First-principles data

compound & system & functional & remark & ¹⁴N isotropic hyperfine coupling constant [MHz] & ¹⁴N anisotropic hyperfine constant b (A∥ = a + 2b) [MHz] \\
\hline
AlN & S–Zr complex (S_N–Zr_Al), charge +1, spin 1/2, about Cs symmetry, nucleus: N with 4 Al at 1.96 to 1.98 Å and 1 Zr at 2.42 Å, 2.42 Å from the atom with the most spin & r2SCAN on HSE06 geometries & in a test radical the isotropic part was over 25% off the all-electron value & 0.39 & 1.11 \\